First-principles data

[TASK] C-site vacancy in the interface region of SiO2 on a 4H-SiC(1-100) substrate, on the 4H-SiC side, 2.0 Å from interface 1, site with 4 Si nearest neighbors (remark: one site in one model; a metastable level in HSE06; the same calculation in HSE06 missed its lab check): E(0/-1) − EV in terms of the 4H-SiC valence band edge = 2.74 eV, E(-1/-2) − EV in terms of the 4H-SiC valence band edge = 2.58 eV